Calculations on the (011) face of Ca2Pd2Ag in Immm with r2SCAN meta-GGA yield a work function of 3.04 eV.

With r2SCAN meta-GGA, we obtain for B2 YMg in Pm-3m a calculated band gap of 0.00 eV.

With r2SCAN meta-GGA, we obtain for Cu4Au5 in I4/mmm a modulus of elasticity in shear of 29 GPa and a tensile modulus of 81 GPa.

With r2SCAN meta-GGA, we obtain for VSe in Fm-3m (no spin) a D_calc of 6.54 g/cm3, a cohesive energy Ec of 3.75 eV atom⁻¹ and a DOS(EF) of 2.159 per eV per atom.